Calculated properties

Calculations on fergusonite NbYO4 in C2/c, no. 15 ((010) biaxial strain, ε = -2.25%) with CHGNet 0.3.0 (machine-learned potential) yield a strain energy E_s of 10.94 meV per atom and an average of the two in-plane principal stresses (tension taken as positive) of -6.166 GPa. With SevenNet-l3i5+D3(BJ) (machine-learned potential), we obtain for ordered Al0.5Ga0.5Te in Cm, no. 8 ((001) biaxial strain, ε = +1.5%) a strain energy E_s of 3.437 meV per atom and an average of the two in-plane principal stresses (tension taken as positive) of 1.189 GPa. With MACE-MPA-0 (machine-learned potential), we obtain for Sn3Pd in Pmmn, no. 59 ((001) biaxial strain, ε = +1%) a strain energy E_s of 0.909 meV per atom and an average of the two in-plane principal stresses (tension taken as positive) of 0.602 GPa. Calculations on BiIrS in P213, no. 198 (under uniaxial strain of -3.6% in the [001] direction) with PBEsol yield a strain energy E_s of 19.85 meV per atom and a uniaxial tensile stress (negative in compression) of -9.217 GPa.